Simulation summary

Compound  Case  Theory  Remark  Calculated HOMO–LUMO gap at Γ of the initial molecule-free cell [eV]
amorphous La2Si2O7  reaction Si-O + HCl → Si-Cl + H-O of one molecule with one Si-O bond, at one 1.66 Å bond picked as typical, with the attacked Si bonded to 4 O, and the leaving O to 2 Si at an angle of 118° to the bond  PBE0-D3(BJ) on r²SCAN+rVV10 geometries  a learned potential made the glass  6.96